First-principles data

CaLaPdSi₂ (space group C2/m) | r2SCAN | magnitude of e²qQ/h at the La site 34.7 MHz | highest-frequency La NQR line 7.29 MHz | V_zz(Pd) 16.6 ×10²¹ V/m² | asymmetry parameter η of the Pd EFG tensor 0.16 | magnitude of e²qQ/h at the Pd site 264 MHz | highest-frequency Pd NQR line 78.9 MHz
CsMg(NH)(NH2) (space group Pnma) | r2SCAN | magnitude of e²qQ/h at the Mg site 6.78 MHz | highest-frequency Mg NQR line 1.96 MHz
ZrRuIn₅ (space group P4/mmm) | r2SCAN | magnitude of e²qQ/h at the Ru site 21.4 MHz | highest-frequency Ru NQR line 6.42 MHz
NaInNpCl₆ (space group P3̄1c) | r²SCAN+U | magnitude of e²qQ/h at the In site 5.94 MHz | highest-frequency In NQR line 0.989 MHz | V_zz(Cl) 5.22 ×10²¹ V/m² | asymmetry parameter η of the Cl EFG tensor 0.61 | magnitude of e²qQ/h at the Cl site 10.3 MHz | highest-frequency Cl NQR line 5.46 MHz
RbK3Os2O6 (space group P-3) | r2SCAN | magnitude of e²qQ/h at the O site 2.32 MHz | highest-frequency O NQR line 0.655 MHz
NaMn(SO4)2 (space group C2/m) | r²SCAN+U | magnitude of e²qQ/h at the Mn site 49.7 MHz | highest-frequency Mn NQR line 14.9 MHz | V_zz(S) -3.22 ×10²¹ V/m² | asymmetry parameter η of the S EFG tensor 0.93 | magnitude of e²qQ/h at the S site 5.40 MHz | highest-frequency S NQR line 3.07 MHz
Ca₂ZrPt₃Si₄ (space group P4̄m2) | r2SCAN | magnitude of e²qQ/h at the Zr site 13.3 MHz | highest-frequency Zr NQR line 4.00 MHz
VCu₂Au₃ (space group P4/mmm) | r2SCAN | magnitude of e²qQ/h at the Cu site 3.36 MHz | highest-frequency Cu NQR line 1.68 MHz
Ag5InGa2 (space group Immm) | r2SCAN | magnitude of e²qQ/h at the Ga site 20.3 MHz | highest-frequency Ga NQR line 11.4 MHz
RbKTcF₆ (space group P3̄1c) | r2SCAN | magnitude of e²qQ/h at the K site 4.75 MHz | highest-frequency K NQR line 2.37 MHz | V_zz(Tc) 1.40 ×10²¹ V/m² | asymmetry parameter η of the Tc EFG tensor 0.00 | magnitude of e²qQ/h at the Tc site 4.36 MHz | highest-frequency Tc NQR line 0.727 MHz
Sr₂Mg₂Pd (space group C2/c) | r2SCAN | magnitude of e²qQ/h at the Mg site 5.45 MHz | highest-frequency Mg NQR line 1.54 MHz | V_zz(Pd) -3.73 ×10²¹ V/m² | asymmetry parameter η of the Pd EFG tensor 0.44 | magnitude of e²qQ/h at the Pd site 59.5 MHz | highest-frequency Pd NQR line 17.2 MHz
SrCaPb (space group Pnma) | r2SCAN | magnitude of e²qQ/h at the Ca site 0.721 MHz | highest-frequency Ca NQR line 0.152 MHz | V_zz(Pb) -5.06 ×10²¹ V/m² | asymmetry parameter η of the Pb EFG tensor 0.92
LaIrGa (space group Pnma) | r2SCAN | magnitude of e²qQ/h at the Ga site 15.7 MHz | highest-frequency Ga NQR line 9.02 MHz
CuNiPdSe₄ (space group Imma) | r2SCAN | magnitude of e²qQ/h at the Ni site 8.00 MHz | highest-frequency Ni NQR line 4.04 MHz
Pd8ZnSb2 (space group Immm) | r2SCAN | magnitude of e²qQ/h at the Sb site 43.1 MHz | highest-frequency Sb NQR line 12.9 MHz
InGeSbO₆ (space group P4₂nm) | r2SCAN | magnitude of e²qQ/h at the Ge site 10.4 MHz | highest-frequency Ge NQR line 1.71 MHz | V_zz(Sb) -4.14 ×10²¹ V/m² | asymmetry parameter η of the Sb EFG tensor 0.18 | magnitude of e²qQ/h at the Sb site 54.3 MHz | highest-frequency Sb NQR line 16.2 MHz
Ca₂IrPdN (space group P4/mmm) | r2SCAN | magnitude of e²qQ/h at the N site 1.92 MHz | highest-frequency N NQR line 1.44 MHz
AlOCl (space group Pmmn) | r²SCAN+rVV10 | magnitude of e²qQ/h at the O site 1.09 MHz | highest-frequency O NQR line 0.293 MHz | V_zz(Cl) -9.37 ×10²¹ V/m² | asymmetry parameter η of the Cl EFG tensor 0.18 | magnitude of e²qQ/h at the Cl site 18.5 MHz | highest-frequency Cl NQR line 9.31 MHz
ZnZr(SO₄)₃ (space group R3c) | r2SCAN | magnitude of e²qQ/h at the Zr site 6.31 MHz | highest-frequency Zr NQR line 1.89 MHz | V_zz(S) -3.75 ×10²¹ V/m² | asymmetry parameter η of the S EFG tensor 0.35 | magnitude of e²qQ/h at the S site 6.29 MHz | highest-frequency S NQR line 3.21 MHz
Ba3SrIn (space group Pmma) | r2SCAN | magnitude of e²qQ/h at the In site 130 MHz | highest-frequency In NQR line 20.5 MHz
NbVW (space group Cmme) | r2SCAN | magnitude of e²qQ/h at the V site 0.514 MHz | highest-frequency V NQR line 0.109 MHz | V_zz(W) 10.8 ×10²¹ V/m² | asymmetry parameter η of the W EFG tensor 0.82
RuSbAs (space group P2₁/c) | r2SCAN | magnitude of e²qQ/h at the Sb site 369 MHz | highest-frequency Sb NQR line 104 MHz | V_zz(As) -16.2 ×10²¹ V/m² | asymmetry parameter η of the As EFG tensor 0.60 | magnitude of e²qQ/h at the As site 122 MHz | highest-frequency As NQR line 64.5 MHz
GdNi₂Ga₃ (space group P6/mmm) | r2SCAN | magnitude of e²qQ/h at the Ni site 5.10 MHz | highest-frequency Ni NQR line 2.55 MHz | V_zz(Ga) -7.80 ×10²¹ V/m² | asymmetry parameter η of the Ga EFG tensor 0.18 | magnitude of e²qQ/h at the Ga site 32.3 MHz | highest-frequency Ga NQR line 16.2 MHz
Cu₂UO₂(AsO₄)₂ (space group C2/m) | r²SCAN+U | magnitude of e²qQ/h at the As site 31.3 MHz | highest-frequency As NQR line 17.3 MHz